Computed values

DFT-LDA gives trigonal C2Cr3N4Ti3 (P3m1, no. 156) a computed VBM–CBM gap of 0.00 eV.

PBE0@PBE gives trigonal S5SeSn3 (P3m1, no. 156) (under uniaxial strain of +1% in the [11-20] direction) a computed VBM–CBM gap of 2.10 eV.

optB88-vdW predicts that rhombohedral FInLuP (R3m, no. 160) (cell parameters taken from LuAgPF) has a computed VBM–CBM gap of 0.45 eV.

PET-MAD-S 1.6 (machine-learned potential) gives orthorhombic ReSiTa (Ima2, no. 46) (+1% isotropic strain within the (100) plane) an E_strain of 2.586 meV atom⁻¹ and a half-trace of the in-plane stress tensor (compression negative) of 2.737 GPa.

DFT (PBE) predicts that C (P43212) has an energy relative to the diamond cubic phase of 887.6 meV atom⁻¹.

PET-OMat-S (machine-learned potential) predicts that orthorhombic AgCu2Ni3Sn2 (Pmm2, no. 25) has a min. optical phonon freq. at Γ (imag. as negative) of 85.84 cm-1.

HSE06@PBE gives orthorhombic BaO9Pb2Zr3 (Amm2, no. 38) (under uniaxial strain of +1% in the [100] direction) a computed VBM–CBM gap of 4.46 eV.

PET-OMat-S (machine-learned potential) predicts that TiCuAl (I4mm) has a min. optical phonon freq. at Γ (imag. as negative) of 182.7 cm-1.